Calculated properties

Task: estimate the r2SCAN meta-GGA result for S substituting for Sc at the Σ5 (210)[001] symmetric tilt grain boundary in L1_2-Al3Sc (areal solute density 1/1.12 nm⁻²) (remark: not checked against measurements; the solute relaxes over 1 Å off that site).
Answer: E_seg at the most stable segregation site, relative to a substitutional site in bulk Al3Sc (negative if bound) -1.31 eV